Computed values

ωB97X-D3(BJ) gives the gas-phase protolysis WH2Cp2 + HI → WHCp2I + H2 a S(products) − S(reactants) at 298 K and 1 bar of -26.1 J/(mol K) and a ΔZPVE from reactants to products of -4.0 kJ/mol.

ωB97X-D3(BJ) predicts that the gas-phase conversion of SiH2Cl2 to SiHCl2OCHO via protonolysis by HCOOH with release of H2 has a S(products) − S(reactants) at 298 K and 1 bar of -38.4 J/(mol K) and a ΔZPVE from reactants to products of -19.2 kJ/mol.